DFT results

SnPtS2TeSe [C2/m], +2.4% uniaxial strain along [010] by rVV10 => lowest optical phonon at the zone centre (negative if imaginary) 60.98 cm⁻¹
AlB2-type ZrB2 [P6/mmm], -0.8% uniaxial deformation along [1-100] by HSE => density of states within about 0.2 eV of the Fermi level 0.081 states/eV per atom, energy relative to the unstrained cell 1.239 meV/atom, uniaxial stress, positive in tension -4.833 GPa
monoclinic Cs4H4TeSSe2 [Cm] by GGA-PBEsol => electron effective mass 0.41 electron masses
cubic MgNi3S4 [P-43m] by MACE-MPA-0 (machine-learned potential) => bulk modulus 40 GPa
cubic Cs2NaMoF6 [Fm-3m] by GGA-PBEsol => largest spin moment on one atom 1.899 μB
orthorhombic IF [Cmcm] by r2SCAN+D3(BJ) (remark: without LO-TO splitting) => highest zone-center phonon 464 cm⁻¹
tetragonal TlInCd2F4Cl2 [I4mm] by DD-r2SCANH => calculated smallest direct gap 4.426 eV
GaAlN2 [R-3m], +2.25% uniaxial strain along [0001], other dimensions held by GGA-PBEsol => energy relative to the unstrained cell 7.647 meV/atom, uniaxial stress, positive in tension 12.81 GPa
orthorhombic Mg2TeO5 [Cmcm] by GGA-PBEsol => bulk modulus 124 GPa
Rb2K2Na4Se3S [I4mm] by optB88-vdW (remark: doubtful) => hole mass (harmonic mean over directions) 1.321 m_e
Al3GaC2O2 [Fmm2], -1.6% uniaxial strain along [010] by r2SCAN+SOC => calculated smallest direct gap 1.678 eV
tetragonal BaCu2P4 [I4/mmm] by GGA-PBEsol => volume 18.5 Å³ per atom